{"compound": "gaseous Ir(NH3)⁺", "system": "triplet, cation of: ammineiridium", "method": "ωB97X-D3(BJ)", "Hirshfeld charge on the Ir atom [e]": 0.54, "Hirshfeld charge on the ammine ligand [e]": 0.46, "Hirshfeld spin population on the Ir atom": 1.97, "Hirshfeld spin population on the ammine ligand": 0.03}
{"compound": "gaseous Ir(CO)4⁺", "system": "singlet, cation of: tetracarbonyliridium", "method": "ωB97X-D3(BJ)", "Hirshfeld charge on the Ir atom [e]": 0.12, "Hirshfeld charge on each carbonyl ligand [e]": 0.22}
{"compound": "gaseous Ir(CO)(PF3)⁺", "system": "singlet, cation of: carbonyl(trifluorophosphine)iridium", "method": "ωB97X-D3(BJ)", "Hirshfeld charge on the Ir atom [e]": 0.40, "Hirshfeld charge on the carbonyl ligand [e]": 0.18, "Hirshfeld charge on the trifluorophosphine ligand [e]": 0.42}
{"compound": "gaseous IrF4⁺", "system": "triplet, cation of: iridium tetrafluoride", "method": "ωB97X-D3(BJ)", "remark": "a ground state's spin is unsure", "Hirshfeld charge on the Ir atom [e]": 1.00, "Hirshfeld charge on each F atom [e]": 0.00, "Hirshfeld spin population on the Ir atom": 1.35, "Hirshfeld spin population on each F atom": 0.16}
{"compound": "gaseous IrF3(OH)⁻", "system": "triplet, anion of: trifluoro(hydroxo)iridium", "method": "ωB97X-D3(BJ)", "Hirshfeld charge on the Ir atom [e]": 0.28, "least positive Hirshfeld charge on one F atom [e]": -0.35, "most positive Hirshfeld charge on one F atom [e]": -0.34, "Hirshfeld charge on the hydroxo ligand [e]": -0.25, "Hirshfeld spin population on the Ir atom": 1.57, "lowest Hirshfeld spin population on one F atom": 0.06}
{"compound": "gaseous Ir(CO)(NH3)", "system": "name: ammine(carbonyl)iridium", "method": "ωB97X-D3(BJ)", "Hirshfeld charge on the Ir atom [e]": -0.16, "Hirshfeld charge on the carbonyl ligand [e]": -0.13, "Hirshfeld charge on the ammine ligand [e]": 0.29, "Hirshfeld spin population on the Ir atom": 1.03, "Hirshfeld spin population on the carbonyl ligand": -0.04, "Hirshfeld spin population on the ammine ligand": 0.00}
{"compound": "gaseous IrH(chd)⁻", "system": "doublet, anion of: (1,3-cyclohexadiene)hydridoiridium", "method": "ωB97X-D3(BJ)", "Hirshfeld charge on the Ir atom [e]": -0.20, "Hirshfeld charge on the lone H on the central Ir [e]": -0.20, "Hirshfeld charge on the 1,3-cyclohexadiene ligand [e]": -0.60, "Hirshfeld spin population on the Ir atom": 0.80, "Hirshfeld spin population on the lone H on the central Ir": 0.03, "Hirshfeld spin population on the 1,3-cyclohexadiene ligand": 0.18}
{"compound": "gaseous IrH2Cl2⁻", "system": "singlet, anion of: dichlorodihydridoiridium", "method": "ωB97X-D3(BJ)", "Hirshfeld charge on the Ir atom [e]": -0.03, "Hirshfeld charge on each H atom [e]": -0.04, "Hirshfeld charge on each Cl atom [e]": -0.44}
{"compound": "gaseous Ir(OMe)3⁻", "system": "doublet, anion of: trimethoxoiridium", "method": "ωB97X-D3(BJ)", "Hirshfeld charge on the Ir atom [e]": 0.13, "least positive Hirshfeld charge on one methoxo ligand [e]": -0.40, "most positive Hirshfeld charge on one methoxo ligand [e]": -0.33, "Hirshfeld spin population on the Ir atom": 0.78, "lowest Hirshfeld spin population on one methoxo ligand": 0.00, "highest Hirshfeld spin population on one methoxo ligand": 0.11}
{"compound": "gaseous IrOI2⁺", "system": "singlet, cation of: diiodooxoiridium", "method": "ωB97X-D3(BJ)", "remark": "a ground state's spin is unsure", "Hirshfeld charge on the Ir atom [e]": 0.44, "Hirshfeld charge on the O atom [e]": -0.03, "Hirshfeld charge on each I atom [e]": 0.29}
{"compound": "gaseous Ir(MeCp)(C2H4)2", "system": "name: bis(ethylene)(methylcyclopentadienyl)iridium", "method": "ωB97X-D3(BJ)", "Hirshfeld charge on the Ir atom [e]": 0.20, "Hirshfeld charge on the methylcyclopentadienyl ligand [e]": 0.04, "Hirshfeld charge on each ethylene ligand [e]": -0.12}
{"compound": "gaseous Ir(O)H2⁻", "system": "singlet, anion of: dihydridooxoiridium", "method": "ωB97X-D3(BJ)", "Hirshfeld charge on the Ir atom [e]": -0.28, "Hirshfeld charge on the O atom [e]": -0.47, "Hirshfeld charge on each H atom [e]": -0.12}
{"compound": "gaseous IrO2Br⁻", "system": "doublet, anion of: bromodioxoiridium", "method": "ωB97X-D3(BJ)", "Hirshfeld charge on the Ir atom [e]": 0.16, "Hirshfeld charge on each O atom [e]": -0.42, "Hirshfeld charge on the Br atom [e]": -0.32, "Hirshfeld spin population on the Ir atom": 0.56, "Hirshfeld spin population on each O atom": 0.23, "Hirshfeld spin population on the Br atom": -0.01}
{"compound": "gaseous IrH(CO)2", "system": "name: dicarbonylhydridoiridium", "method": "ωB97X-D3(BJ)", "Hirshfeld charge on the Ir atom [e]": 0.00, "Hirshfeld charge on the H atom [e]": 0.00, "Hirshfeld charge on each carbonyl ligand [e]": 0.00}
{"compound": "gaseous Ir(MeCp)2⁻", "system": "singlet, anion of: bis(methylcyclopentadienyl)iridium", "method": "ωB97X-D3(BJ)", "Hirshfeld charge on the Ir atom [e]": 0.09, "least positive Hirshfeld charge on one methylcyclopentadienyl ligand [e]": -0.66, "most positive Hirshfeld charge on one methylcyclopentadienyl ligand [e]": -0.43}